Calculated properties

crystal, symmetry, system, functional, remark, formation enthalpy [eV]
Sn3Ge5, P3m1, "neutral tin-on-germanium antisite defect (site 4 of 5), Sn-rich case, periodic cell with 32 atoms", optB86b-vdW, doubtful: it includes the strain energy of another functional's geometry, -0.05
Fe4O3F5, Amm2, "neutral O vacancy (site 3 of 3), 24-atom cell, from the pure elements", LAK, doubtful: it includes the strain energy of another functional's geometry, 4.28
PbGe2SeTe2, P3m1, "neutral germanium-on-lead antisite defect, 24-atom cell, μi = μi(pure element)", r²SCAN, -, 0.87
CsVBr3, P6_3/mmc, "neutral cesium vacancy, 30-atom cell, μi = μi(pure element)", MACE-MPA-0 (machine-learned potential), not the ground state, 2.25
Ga2AlAs3, Imm2, "neutral arsenic-on-gallium antisite defect, 30-atom cell, μi = μi(pure element)", r²SCAN, doubtful: it includes the strain energy of another functional's geometry, 2.41
Cd5SSe4, Imm2, "neutral lithium at an interstitial site, 30-atom cell, μi = μi(pure element)", r²SCAN, -, -0.33
BaPbNb2O6, P4/mmm, "neutral barium vacancy, 40-atom cell, μi = μi(pure element)", GGA-PBE, doubtful: it includes the strain energy of another functional's geometry, 2.40
BeZn3O4, I-42m, "neutral O vacancy, 32-atom cell, from the pure elements", GGA-PBEsol, -, 3.93
germanium diselenide, I-42d, "neutral germanium vacancy, Se-rich case, periodic cell with 24 atoms", SevenNet-0+D3(BJ) (machine-learned potential), -, 1.06
CsOs2O6, Fd-3m, "neutral Cs vacancy, 36-atom cell, from the pure elements", rev-vdW-DF2, doubtful: it includes the strain energy of another functional's geometry, 4.18
ScAlN2, R3m, "neutral fluorine at an interstitial site, 28-atom cell, μi = μi(pure element)", SevenNet-0 (machine-learned potential), -, -1.93
tantalum pentoxide, Cm, "neutral interstitial tantalum, Ta-rich case, periodic cell with 42 atoms", GGA-PBEsol, -, 2.18
La2Pt3AuSi4, C2, "neutral lanthanum vacancy (next to 2 Au, 8 Pt and 8 Si), 30-atom cell, μi = μi(pure element)", AM05, doubtful: it includes the strain energy of another functional's geometry, 5.15
Ag2CdO4, I4_1/amd, "neutral hydrogen at an interstitial site, 28-atom cell, μi = μi(pure element)", PBEsol+D3(BJ), doubtful: it includes the strain energy of another functional's geometry, -1.49
NaGe3P3, Pmc2_1, "neutral germanium vacancy (next to 1 Ge and 2 P), 28-atom cell, μi = μi(pure element)", PET-OMat-S (machine-learned potential), "doubtful: the cell, or its vacuum, may be too small for this result", 0.93
V3As2Se3, P31m, "neutral vanadium-on-arsenic antisite defect, 24-atom cell, μi = μi(pure element)", GGA-PBEsol, doubtful, 0.01
B2NAs, Pm, "neutral nitrogen-on-arsenic antisite defect (site 1 of 3), 24-atom cell, μi = μi(pure element)", DFT-LDA, doubtful: it includes the strain energy of another functional's geometry, -2.54
TiNbMoSi6, P2, "neutral Mo vacancy, 36-atom cell, from the pure elements", r²SCAN, -, 3.80
Zn2InGa3O8, R-3m, "neutral Li interstitial, 28-atom cell, from the pure elements", GGA-PBE, -, 0.06
rock-salt zinc oxide, -, "neutral oxygen vacancy, Zn-rich case, periodic cell with 32 atoms", MACE-MPA-0 (machine-learned potential), -, 1.79
BaNa2S2, P-3m1, "neutral Na vacancy, 30-atom cell, from the pure elements", GGA-PBE, doubtful: it includes the strain energy of another functional's geometry, 2.86
SnGeSi2O8, C2/m, "neutral oxygen vacancy (next to 1 Ge, 1 Si and 1 Sn), 36-atom cell, μi = μi(pure element)", MACE-MPA-0 (machine-learned potential), -, 4.41
β-yttrium disilicate, -, "neutral interstitial oxygen, 33-atom cell, μi = μi(pure element)", GGA-PBE, -, 1.53
MgCuO3, R-3, "neutral oxygen vacancy, 40-atom cell, μi = μi(pure element)", GGA-PBE, doubtful, 0.16